Simulation summary

| formula | method | remark | Im(ñ) at 193 nm |
|---|---|---|---|
| tetragonal YNbO₄ | DFT (PBEsol) | doubtful: two programs disagree under PBEsol | 1.011 |